{"compound": "BaCaO₆Sn₂", "space_group": "P4/mmm", "method": "MS2", "theoretical energy band gap [eV]": 1.73}